{"compound": "monoclinic ZrO2", "system": "magnesium-chlorine pair (MgZr–ClO), charge 0, spin 1/2, on the O site with 3 Zr at a mean 2.09 Å, about C1 symmetry, nucleus: O with 3 Zr at 2.06 to 2.17 Å, 2.56 Å from the atom with the most spin", "method": "HSE06", "remark": "this charge is never the stable one", "isotropic ¹⁷O hyperfine coupling a [MHz]": -14.5, "axial ¹⁷O hyperfine coupling b (A∥ = a + 2b) [MHz]": -13.8, "net spin on the atom (in its Voronoi cell) [electrons]": 0.079, "net s spin on the atom (in its PAW sphere) [electrons]": 0.002, "net p spin on the atom (in its PAW sphere) [electrons]": 0.071}
{"compound": "β-Si3N4(0001) with 6.0 NH2 and 6.0 NH per nm²", "system": "band of the wag of CH2 bonded to C and Si (mixed with the bend of NH bonded to two Si; one mode per cell) at the reacting site after the step N-H* + Si(nPr)(OMe)3 → N-Si(nPr)(OMe)2* + MeOH, 1.5 nm² cell", "method": "r2SCAN+rVV10", "remark": "the product may have lower forms", "share of the named motion in the band [%]": 45}
{"compound": "4H-SiC", "space_group": "P63mc", "system": "C on Si's site next to vanadium (V, which isn't a vacancy) on Si's site, 4H polytype, charge -1, spin 1, on the quasi-cubic site of Si and the quasi-cubic site of Si, about C1 symmetry, nucleus: Si with 4 C at 1.83 to 1.90 Å, 3.11 Å from the atom with the most spin", "method": "r2SCAN on HSE06 geometries", "remark": "the isotropic part lacks core polarization", "isotropic ²⁹Si hyperfine coupling a [MHz]": -18.9, "axial ²⁹Si hyperfine coupling b (A∥ = a + 2b) [MHz]": -0.89}
{"compound": "amorphous gallium zinc oxide with an atomic Ga:Zn ratio of 1:5", "system": "O atom (of a hydroxyl; neighbours Zn at 2.00 Å (which has 3 O), Zn at 2.10 Å (4 O), Zn at 2.20 Å (5 O); H at 0.990 Å; 0.99 Å from the defect) at interstitial H (charge -1; as a hydroxyl; nearest metals Zn at 2.3 Å, Zn at 2.4 Å, Zn at 2.6 Å, Ga at 2.6 Å and Zn at 2.6 Å)", "method": "HSE06 on r2SCAN geometries", "remark": "such values missed their lab check; a learned potential made the glass; metals trap two of the electrons, and in HSE06 such forms are almost never as stable as charge +1; includes a lasting rearrangement of the glass", "quadrupole coupling C_Q of ¹⁷O [MHz]": -3.95, "field-gradient asymmetry η": 0.73}
{"compound": "near-interfacial V_O defect with one Cl atom added, a-HfO2 on a-SiO2", "system": "a-HfO2 side of interface 1, d = 0.3 Å", "method": "TASK", "remark": "one site in one model; a metastable level in HSE06; the same calculation in HSE06 missed its lab check", "transition level above valence band of amorphous HfO2 (+1/0) [eV]": 4.72, "transition level above valence band of amorphous HfO2 (0/-1) [eV]": 2.14}
{"compound": "MgO(100) (clean surface)", "system": "C atom (bonded to 3 H and C; one of 6 alike) of intact adsorbed W(NtBu)2(NMe2)2, areal coverage of 0.57 per square nanometer", "method": "r2SCAN ΔSCF on r2SCAN+rVV10 geometries", "remark": "its lab check passed, but had no case like this", "core-level C 1s binding energy (from the vacuum level of the adsorbate-free surface, calibrated to one measured line) [eV]": 289.23}
{"compound": "gaseous SiF3(iPr-amd)", "system": "name: (N,N'-diisopropylacetamidinato)trifluorosilane", "method": "binary-encounter-Bethe (BEB) theory on Hartree-Fock orbitals with an ωB97M-V threshold", "remark": "not checked against measurements", "electron-impact ionization rate coefficient (Maxwellian electrons, kT = 2 eV) [m³/s]": 3.6e-16, "electron-impact ionization rate coefficient (Maxwellian electrons, kT = 3 eV) [m³/s]": 3.1e-15, "electron-impact ionization rate coefficient (Maxwellian electrons, kT = 5 eV) [m³/s]": 2.4e-14, "electron-impact ionization rate coefficient (Maxwellian electrons, kT = 10 eV) [m³/s]": 1.5e-13}
{"compound": "free-standing rutile (P42/mnm) TiO2(110) slab with 6 cation layers", "system": "2 × 1 lateral supercell, no passivation, Mg_Ti ×1 and V_O ×1 per 38 Å² cell, dopants in the outermost cation plane", "method": "r2SCAN+rVV10", "remark": "not checked against measurements", "mean effective coordination number of Mg": 5.0, "mean bond length of Mg [Å]": 2.084, "mean Bader charge of Mg [e]": 1.70, "shortest distance from Mg to O vacancy [Å]": 4.56, "mean change in the bond vectors far from the dopants [Å]": 0.03}
{"compound": "an O vacancy near the interface of Hf0.5Zr0.5O2/SiO2 on Si(001)", "system": "0.1 Å into the amorphous SiO2 from interface 2, the first interface of SiO2 with Hf0.5Zr0.5O2, at a site bonded to 1 Hf + 1 Si + 1 Zr", "method": "HSE06", "remark": "one site in one model; this method missed its lab check; includes rebonding", "mass-weighted displacement ΔQ between the charge states (+1/0) [amu^½ Å]": 13.4}
{"compound": "CHCCHCHCHC/NiSi(010) (Ni/Si-terminated, axis convention b < a < c)", "method": "rev-vdW-DF2", "remark": "the surface itself rearranges", "net Bader charge on the adsorbate [e]": -3.11, "work function change on adsorption (one adsorbate per 1.16 nm²) [eV]": -0.63, "highest harmonic wavenumber of the adsorbate [cm-1]": 3072}
{"compound": "alpha-Al2O3", "space_group": "R-3c", "system": "substitutional vanadium on the aluminum site, charge -1, spin 3/2, about C3 symmetry, nucleus: Al with 6 O at 1.81 to 1.98 Å, 3.52 Å from the atom with the most spin, mean of 3 alike", "method": "PBEsol on HSE06 geometries", "quadrupole coupling eQVzz/h of ²⁷Al [MHz]": -3.59, "net spin on the atom (in its Voronoi cell) [electrons]": 0.003}
{"compound": "heavily sodium-doped ZnTe (F-43m, 1.1×10²¹ dopant atoms/cm³ on 6.25% of the zinc sites)", "system": "neutral dopants in a periodic supercell, lattice constants fixed at the undoped r2SCAN+rVV10 values, without SOC", "method": "HSE06 on r2SCAN geometries", "remark": "not checked against measurements", "shift of the valence band edge on doping (aligned at the host's cores) [eV]": 0.110, "spectral weight kept by the valence band edge [%]": 94, "share of the valence band edge on Na [%]": 0.1, "shift of the conduction band edge on doping (aligned at the host's cores) [eV]": 0.139, "spectral weight kept by the conduction band edge [%]": 89, "share of the conduction band edge on Na [%]": 0.1}